DFT results

According to r²SCAN-L, a neutral Al monovacancy (V(Al)) in ZrIrPdAl (space group F-43m) (relative to the pure elements, supercell of 32 atoms) has an energy of formation of 2.32 eV.
At the r²SCAN+SOC level, a neutral Rh monovacancy (V(Rh)) in NbRhCo2 (space group P4/mmm) (relative to the pure elements, supercell of 32 atoms) shows an energy of formation of 2.86 eV.
According to SevenNet-0 (machine-learned potential), a neutral Ni monovacancy (V(Ni)) (8-fold site) in SrY2Ni4Ga2 (space group C2/m) (relative to the pure elements, supercell of 27 atoms) has an energy of formation of 0.74 eV.
At the WC level, neutral antisite Mg on the Ba sublattice (Mg(Ba)) (13-fold site) in Ba4MgIn (space group P4/mmm) (relative to the pure elements, supercell of 24 atoms) (remark: doubtful: it includes the strain energy of another functional's geometry) shows an energy of formation of 1.35 eV.
According to r²SCAN+SOC, a neutral Rh monovacancy (V(Rh)) in TiRhAs (space group P31m) (relative to the pure elements, supercell of 27 atoms) has an energy of formation of 1.29 eV.
At the BEEF-vdW level, a neutral Pt monovacancy (V(Pt)) (next to 4 Ag and 8 Pt) in ZrPt6Ag (space group P4/mmm) (relative to the pure elements, supercell of 32 atoms) shows an energy of formation of 1.35 eV.
According to LDA, a neutral Se monovacancy (v(Se)) in a sheet of VSe2H (relative to the pure elements, supercell of 48 atoms) (remark: doubtful: it includes the strain energy of another functional's geometry) has an energy of formation of 2.14 eV.
According to r²SCAN+rVV10, a neutral V vacancy in KAg2VO4 (space group I-42m) (32-atom cell, from the pure elements) has an energy of formation of 13.97 eV.
According to PBEsol, a neutral Pt monovacancy (V(Pt)) in Ca3YPt4 (space group I4/mmm) (relative to the pure elements, supercell of 32 atoms) has an energy of formation of 1.39 eV.
According to PBEsol, a neutral Te monovacancy (V(Te)) (4-fold site) in Cd2HgTe3 (space group C2) (relative to the pure elements, supercell of 24 atoms) has an energy of formation of 1.63 eV.
At the PBEsol level, a neutral Mg monovacancy (V(Mg)) (14-fold site) in Mg4PdAg2Sn (space group R-3m) (relative to the pure elements, supercell of 32 atoms) (remark: doubtful: the cell isn't fully relaxed) shows an energy of formation of 1.15 eV.
At the PBEsol level, a neutral Ge vacancy (next to 1 Si and 3 Sn) in GeSiCSn (space group Pm) (32-atom cell, from the pure elements) shows an energy of formation of -0.18 eV.
According to PET-OMat-S (machine-learned potential), a neutral Cd vacancy (site 2 of 6) in Cd2SSe (space group Pmm2) (32-atom cell, from the pure elements) has an energy of formation of 3.76 eV.
At the GAM level, a neutral Te-on-Zn antisite (site 3 of 3) in CdZn3S2Te2 (space group Pm) (32-atom cell, from the pure elements) (remark: doubtful: it includes the strain energy of another functional's geometry) shows an energy of formation of 3.07 eV.
According to r²SCAN, a neutral Ge-on-Si antisite (site 2 of 4) in Si4GeSn3 (space group P3m1) (32-atom cell, from the pure elements) has an energy of formation of -0.13 eV.
At the r²SCAN+rVV10 level, neutral antisite Ag on the Cr sublattice (Ag(Cr)) in Ag2NiCr2Se6 (space group C2/m) (relative to the pure elements, supercell of 33 atoms) (remark: doubtful: it includes the strain energy of another functional's geometry) shows an energy of formation of 2.39 eV.